DFT results

Formula & Symmetry & Method & Softest optical mode frequency at q = 0 (negative if unstable) [cm^-1] \\
\hline
ordered Hg0.5Zn0.5Se0.875Te0.125 & P3m1 & Stillinger-Weber (force field) & 17.73 \\